First-principles data

formula & symmetry & case & method & result \\
\hline
monoclinic Ge$_{10}$Si$_{5}$C & Pm, #6 & neutral germanium monovacancy (V$_\text{Ge}$) (site 6 of 10), 64-atom cell & LDA & D(E) averaged from about 0.4 eV below to about 0.4 eV above E$_{F}$ 0.141 states/eV per atom \\
Cd2SnO4 & Pbam & Al substituting for Sn, 1 in 4 & PBEsol & calculated largest energy gap near the Fermi level 0.602 eV; calculated energy gap between occupied and unoccupied states 0.000 eV \\